DFT results

We ran r²SCAN ΔSCF on an In atom (with a share of the trapped electrons; neighbours O at 2.16, 2.20, 2.25 and 2.30 Å; nearest metal Zn at 2.64 Å; 5.22 Å from the defect) at interstitial H (charge -1; as a hydroxyl; nearest metals Ga at 2.5 Å, Ga at 2.6 Å, Zn at 2.6 Å, Ga at 2.8 Å and Zn at 2.9 Å) in amorphous InGaZnO4 cooled from the melt at 270 K/ps (remark: not checked against measurements; a learned potential made the glass; it may ionize in a larger cell; metals trap two of the electrons, and in HSE06 such forms are almost never as stable as charge +1; without the cell's charged background, about 0.2 eV higher per unit of positive charge) and found that its In 3d BE shift vs. mean In BE of the defect-free film is -0.73 eV.